We ran PBEsol on S_1 on Mo(100) and found that its closest Mo separation at the energetically most favourable adsorption site is 2.45 angstrom, its Δz from the clean surface's topmost atom, at the most stable binding site is 1.20 angstrom, its Bader charge at the most stable site is -0.95 e and its abs(ms) of the adatom from Hirshfeld partitioning, lowest-energy adsorption site is 0.00 μ_B.